[r2SCAN] SrCoS2 (space group P4/nmm, tetragonal) (remark: doubtful: the cells may be in different spin or electronic states, so their differences needn't come from the stated change): volume = 19.4 Å³/atom
[PBEsol] MgZn4Se2Te3 (space group R3m): formation energy = -0.55 eV/atom
[PBEsol] MgZn2Se3 (space group P-3m1, trigonal): formation energy = -0.68 eV/atom
[optB88-vdW] Mg4Pd3Au (space group R-3m): volume = 16.6 Å³/atom